Task: estimate the HSE06 hybrid DFT result for a (0001) film of Sc4Co2Au (about 14 Å thick (on the ordered crystal's own axes), with Y for the outermost Sc).
Answer: N(E) within ~0.2 eV of E_F 0.453 states/eV per atom